Calculated properties

crystal & system & method & remark & result \\
\hline
the reaction MoCp(CO)3* → MoCp(CO)2* + CO* on Mo(110) & - & r2SCAN+rVV10//rev-vdW-DF2 & this method puts whole depositions too far uphill & energy change of the surface reaction, each species adsorbed on its own 0.05 eV \\
indium antimonide & Cu replacing In ($\mathrm{Cu_{In}}$) & HSE06 hybrid DFT & a further charge may be stable; a charge may not be stable; this method missed its lab check & lowest thermodynamically stable charge state -2 e \\